Calculated properties

With DFT-r2SCAN, we obtain for InPdAgO$_4$ (Imma, orthorhombic) (temp. 300 K) a 100 × F$_{cubic}$/F$_{harmonic}$ at classical thermal displacements of 16, a percent of heat-carrying phonon scattering due to four-phonon processes of 8 and a percentage contribution of tunneling to thermal conductivity of 7. Calculations on GaInMg$_3$O$_6$ (R3m, rhombohedral) (temp. 600 K) with DFT-r2SCAN yield a 100 × F$_{cubic}$/F$_{harmonic}$ at classical thermal displacements of 24, a percent of heat-carrying phonon scattering due to four-phonon processes of 14 and a percentage contribution of tunneling to thermal conductivity of 5. With DFT-r2SCAN, we obtain for AlScZnS$_4$ (Imma, orthorhombic) (temp. 600 K) a 100 × F$_{cubic}$/F$_{harmonic}$ at classical thermal displacements of 26, a percent of heat-carrying phonon scattering due to four-phonon processes of 11 and a percentage contribution of tunneling to thermal conductivity of 12. Calculations on GeSi$_{64}$ (P$\bar{4}$3m, cubic) (temp. 600 K) with DFT-r2SCAN yield a 100 × F$_{cubic}$/F$_{harmonic}$ at classical thermal displacements of 22 and a percent of heat-carrying phonon scattering due to four-phonon processes of 11. Calculations on ZnAu2O4 (I41/amd) (at 300 K) with DFT-r2SCAN yield a 100 × F$_{cubic}$/F$_{harmonic}$ at classical thermal displacements of 15, a percent of heat-carrying phonon scattering due to four-phonon processes of 13 and a percentage contribution of tunneling to thermal conductivity of 5. With DFT-r2SCAN, we obtain for Ca6PtO8 (Fm-3m) (at 600 K) a 100 × F$_{cubic}$/F$_{harmonic}$ at classical thermal displacements of 25, a percent of heat-carrying phonon scattering due to four-phonon processes of 8 and a percentage contribution of tunneling to thermal conductivity of 10. Calculations on TlCsO$_2$ (R$\bar{3}$m, rhombohedral) (temp. 300 K) with DFT-r2SCAN yield a 100 × F$_{cubic}$/F$_{harmonic}$ at classical thermal displacements of 24, a percent of heat-carrying phonon scattering due to four-phonon processes of 9 and a percentage contribution of tunneling to thermal conductivity of 7. Calculations on CsGaS2-mC16 (C2/c) (at 300 K) with r2SCAN+rVV10 yield a 100 × F$_{cubic}$/F$_{harmonic}$ at classical thermal displacements of 21, a percent of heat-carrying phonon scattering due to four-phonon processes of 17 and a percentage contribution of tunneling to thermal conductivity of 5. Calculations on Al$_2$SiS (I$\bar{4}$2d, tetragonal) (temp. 600 K) with DFT-r2SCAN yield a 100 × F$_{cubic}$/F$_{harmonic}$ at classical thermal displacements of 25, a percent of heat-carrying phonon scattering due to four-phonon processes of 15 and a percentage contribution of tunneling to thermal conductivity of 4. Calculations on CuGd$_3$SiS$_7$ (P6$_3$, hexagonal) (temp. 600 K) with DFT-r2SCAN yield a 100 × F$_{cubic}$/F$_{harmonic}$ at classical thermal displacements of 23, a percent of heat-carrying phonon scattering due to four-phonon processes of 10 and a percentage contribution of tunneling to thermal conductivity of 19. With DFT-r2SCAN, we obtain for skutterudite cobalt triarsenide (Im$\bar{3}$, cubic) (temp. 600 K) a 100 × F$_{cubic}$/F$_{harmonic}$ at classical thermal displacements of 17, a percent of heat-carrying phonon scattering due to four-phonon processes of 7 and a percentage contribution of tunneling to thermal conductivity of 2. With r2SCAN+rVV10, we obtain for BeCu$_2$SiTe$_4$ (I$\bar{4}$2m, tetragonal) (temp. 600 K) a 100 × F$_{cubic}$/F$_{harmonic}$ at classical thermal displacements of 27, a percent of heat-carrying phonon scattering due to four-phonon processes of 25 and a percentage contribution of tunneling to thermal conductivity of 2. With DFT-r2SCAN, we obtain for ordered Ba$_{1.5}$Sr$_{0.5}$Sn (Ibam, orthorhombic) (temp. 300 K) a 100 × F$_{cubic}$/F$_{harmonic}$ at classical thermal displacements of 20, a percent of heat-carrying phonon scattering due to four-phonon processes of 18 and a percentage contribution of tunneling to thermal conductivity of 17. Calculations on BaAlGeF (P4/nmm) (at 300 K) with DFT-r2SCAN yield a 100 × F$_{cubic}$/F$_{harmonic}$ at classical thermal displacements of 21, a percent of heat-carrying phonon scattering due to four-phonon processes of 8 and a percentage contribution of tunneling to thermal conductivity of 2. Calculations on AlGa$_2$ScO$_6$ (C2/c, monoclinic) (temp. 300 K) with DFT-r2SCAN yield a 100 × F$_{cubic}$/F$_{harmonic}$ at classical thermal displacements of 14, a percent of heat-carrying phonon scattering due to four-phonon processes of 3 and a percentage contribution of tunneling to thermal conductivity of 3. With DFT-r2SCAN, we obtain for GaInCu$_2$O$_4$ (P$\bar{3}$m1, trigonal) (temp. 300 K) a 100 × F$_{cubic}$/F$_{harmonic}$ at classical thermal displacements of 18, a percent of heat-carrying phonon scattering due to four-phonon processes of 9 and a percentage contribution of tunneling to thermal conductivity of 2. With r2SCAN+rVV10, we obtain for calcium chlorite (Ca(ClO$_2$)$_2$) (Ccce, orthorhombic) (temp. 600 K) a 100 × F$_{cubic}$/F$_{harmonic}$ at classical thermal displacements of 26, a percent of heat-carrying phonon scattering due to four-phonon processes of 18 and a percentage contribution of tunneling to thermal conductivity of 19. Calculations on Cd4ZnS5 (R3m) (at 300 K) with DFT-r2SCAN yield a 100 × F$_{cubic}$/F$_{harmonic}$ at classical thermal displacements of 23, a percent of heat-carrying phonon scattering due to four-phonon processes of 28 and a percentage contribution of tunneling to thermal conductivity of 2. Calculations on Fe6Ge5 (C2/m) (at 300 K) with DFT-r2SCAN yield a 100 × F$_{cubic}$/F$_{harmonic}$ at classical thermal displacements of 18, a percent of heat-carrying phonon scattering due to four-phonon processes of 6 and a percentage contribution of tunneling to thermal conductivity of 22. Calculations on MnZnSi$_2$O$_6$ (C2/c, monoclinic) (temp. 300 K) with r2SCAN+U yield a 100 × F$_{cubic}$/F$_{harmonic}$ at classical thermal displacements of 14, a percent of heat-carrying phonon scattering due to four-phonon processes of 8 and a percentage contribution of tunneling to thermal conductivity of 11. Calculations on LiCrP2O7 (P21) (at 600 K) with r2SCAN+U yield a 100 × F$_{cubic}$/F$_{harmonic}$ at classical thermal displacements of 19, a percent of heat-carrying phonon scattering due to four-phonon processes of 24 and a percentage contribution of tunneling to thermal conductivity of 23. With DFT-r2SCAN, we obtain for SnSi2O6 (C2/c) (at 600 K) a 100 × F$_{cubic}$/F$_{harmonic}$ at classical thermal displacements of 19, a percent of heat-carrying phonon scattering due to four-phonon processes of 15 and a percentage contribution of tunneling to thermal conductivity of 9. With r2SCAN+rVV10, we obtain for BaGdAgS3 (Cmcm) (at 300 K) a 100 × F$_{cubic}$/F$_{harmonic}$ at classical thermal displacements of 20, a percent of heat-carrying phonon scattering due to four-phonon processes of 12 and a percentage contribution of tunneling to thermal conductivity of 5. With r2SCAN+rVV10, we obtain for ZnBeTe2 (I-42d) (at 600 K) a 100 × F$_{cubic}$/F$_{harmonic}$ at classical thermal displacements of 26, a percent of heat-carrying phonon scattering due to four-phonon processes of 18 and a percentage contribution of tunneling to thermal conductivity of 2. Calculations on ScLa$_2$SbO$_7$ (Imma, orthorhombic) (temp. 600 K) with DFT-r2SCAN yield a 100 × F$_{cubic}$/F$_{harmonic}$ at classical thermal displacements of 20, a percent of heat-carrying phonon scattering due to four-phonon processes of 22 and a percentage contribution of tunneling to thermal conductivity of 33. Calculations on Ba$_2$P$_7$I (P2$_1$/m, monoclinic) (temp. 300 K) with r2SCAN+rVV10 yield a 100 × F$_{cubic}$/F$_{harmonic}$ at classical thermal displacements of 17, a percent of heat-carrying phonon scattering due to four-phonon processes of 10 and a percentage contribution of tunneling to thermal conductivity of 6. Calculations on TmLiKF$_5$ (P2$_1$/c, monoclinic) (temp. 300 K) with DFT-r2SCAN yield a 100 × F$_{cubic}$/F$_{harmonic}$ at classical thermal displacements of 21, a percent of heat-carrying phonon scattering due to four-phonon processes of 8 and a percentage contribution of tunneling to thermal conductivity of 22. With DFT-r2SCAN, we obtain for ZnCu$_2$SiTe$_2$S$_2$ (Fmm2, orthorhombic) (temp. 300 K) a 100 × F$_{cubic}$/F$_{harmonic}$ at classical thermal displacements of 21, a percent of heat-carrying phonon scattering due to four-phonon processes of 15 and a percentage contribution of tunneling to thermal conductivity of 2. Calculations on Bi$_2$DyO$_4$Cl (P4/mmm, tetragonal) (temp. 300 K) with DFT-r2SCAN yield a 100 × F$_{cubic}$/F$_{harmonic}$ at classical thermal displacements of 15, a percent of heat-carrying phonon scattering due to four-phonon processes of 8 and a percentage contribution of tunneling to thermal conductivity of 3. Calculations on PtFeHf$_2$Sb$_2$ (I$\bar{4}$2d, tetragonal) (temp. 600 K) with DFT-r2SCAN yield a 100 × F$_{cubic}$/F$_{harmonic}$ at classical thermal displacements of 17, a percent of heat-carrying phonon scattering due to four-phonon processes of 5 and a percentage contribution of tunneling to thermal conductivity of 5. With r2SCAN+rVV10, we obtain for Ba3CaSe4 (Cmmm) (at 600 K) a 100 × F$_{cubic}$/F$_{harmonic}$ at classical thermal displacements of 27, a percent of heat-carrying phonon scattering due to four-phonon processes of 17 and a percentage contribution of tunneling to thermal conductivity of 11. With r2SCAN+rVV10, we obtain for SnSe$_3$ (P2$_1$/m, monoclinic) (temp. 300 K) a 100 × F$_{cubic}$/F$_{harmonic}$ at classical thermal displacements of 21, a percent of heat-carrying phonon scattering due to four-phonon processes of 12 and a percentage contribution of tunneling to thermal conductivity of 14.